First-principles data

- (OH + H)/AlN(10-10) (one Al-OH bond per top Al, one N-H bond per top N), Cl atom (in Cl3Si; bonded to Si; one of 3 alike) of reacted SiCl4 (split into Cl3Si (on O) and Cl (with no bond to the surface)), 1.08 nm⁻² coverage: r2SCAN ΔSCF on r2SCAN+rVV10 geometries (remark: its lab check passed, but had no case like this; the surface is metastable, as it has a lower form; other products may be lower) Cl 2p3/2 XPS binding energy referred to the vacuum level of the surface before adsorption and calibrated to a single measured peak 204.52 eV
- clean, distorted cubic TaN(100) surface, Cl atom (bonded to Ta of the surface) of reacted SiHCl3 (split into Cl2HSi (on Ta) and Cl (on Ta)), 0.65 nm⁻² coverage: PBEsol ΔSCF on r2SCAN+rVV10 geometries (remark: its lab check passed, but had no case like this; the thin slab distorts; the surface is metastable, as it has a lower form; the slab is probably too thin, so it may be 0.4 eV off; other products may be lower) Cl 2p3/2 BE (vs. EF, one-point calibration to experiment) 198.46 eV
- pristine molybdenum (110) substrate, Cl atom (bonded to 3 Mo of the surface) of reacted MoO2Cl2 (split into ClMo (on Mo), 2 × O (on Mo) and Cl (on Mo)), 0.89 nm⁻² coverage: r2SCAN ΔSCF on r2SCAN+rVV10 geometries (remark: its lab check passed, but had no case like this; other products may be lower) Cl 2p3/2 BE (vs. EF, one-point calibration to experiment) 199.33 eV
- amorphous InGaZnO4 with 6.9 OH groups/nm², Cl atom (in Cl3Hf; bonded to Hf, and to Ga of the surface) of the adsorbed product of the step O-H* + HfCl4 → O-HfCl3* + HCl, 0.86 nm⁻² coverage: HSE06 ΔSCF on r2SCAN+rVV10 geometries (remark: its lab check passed, but had no case like this; one small patch, and a learned potential made the glass; the surface is metastable, as it has a lower form; the product may have lower forms) Cl 2p3/2 XPS binding energy referred to the vacuum level of the surface before adsorption and calibrated to a single measured peak 204.04 eV